Calculated properties

We ran LDA on Ge1 La1 Mn1 (Pmmn, #59) (90° spin spiral) and found that its calculated VBM–CBM gap is 0.0 eV. We ran HSE06 on Cu2 Lu2 Pb1 S6 Sr1 (Amm2, #38) (uniaxial [100] strain of +0.75%) and found that its calculated VBM–CBM gap is 2.6 eV. When Cl2 F6 Fe1 (R3̄, #148) (under an applied pressure of 1.5 GPa) is calculated with rev-vdW-DF2, the calculated VBM–CBM gap is 0.0 eV. We ran LDA on Al1 O6 Ru1 Sr2 (Fm3̄m, #225) (under biaxial strain of +2% in the (001) plane) (remark: not the ground state) and found that its calculated VBM–CBM gap is 0.0 eV. When face-centered cubic Ar (under an applied pressure of 4 GPa) is calculated with HSE06+D3, the calculated VBM–CBM gap is 10.9 eV. In the lab, Ar (solid, Fm-3m) at ambient pressure shows a band gap of 14.3 eV (solid, not at room temperature). We ran GW (G₀W₀@r2SCAN) on Cd1 Hg1 Se8 Si2 Tl4 (P4̄2m, #111) (lattice parameters set to Tl₄CdHgSi₂Te₈ values) and found that its calculated VBM–CBM gap is 1.9 eV. We ran LDA+U on C₂₀H₈F₂Mn₂O₈S₂ (P1̄, #2) and found that its calculated VBM–CBM gap is 2.0 eV. We ran optB86b-vdW+SOC on Si1 Ti1 Zr1 (P6̄2m, #189) and found that its calculated VBM–CBM gap is 0.0 eV. We ran HSE06+D3(BJ) on C18H12N4 (P-1) (at 2 GPa) and found that its calculated VBM–CBM gap is 2.0 eV. We ran PBEsol on Pb1 Se1 Te3 Zn3 (Amm2, #38) (lattice parameters set to HgZn₃SeTe₃ values) and found that its calculated VBM–CBM gap is 0.0 eV. When Pt1 Ru1 (R3̄m, #166) is calculated with HSE06, the calculated VBM–CBM gap is 0.0 eV. When Mg3SnGe5P6 (Cm) is calculated with HSE06, the calculated VBM–CBM gap is 0.0 eV. We ran M06-SX on Pb6S5Se (C2/m) and found that its calculated VBM–CBM gap is 0.9 eV. We ran PBEsol on Cr4 Ta1 Ti1 (F4̄3m, #216) and found that its calculated VBM–CBM gap is 0.0 eV. We ran r2SCAN on Al2 Ni3 Pd1 Zr2 (P3m1, #156) and found that its calculated VBM–CBM gap is 0.0 eV. We ran r2SCAN on Mo3 Sb1 (Pm3̄n, #223) and found that its calculated VBM–CBM gap is 0.0 eV.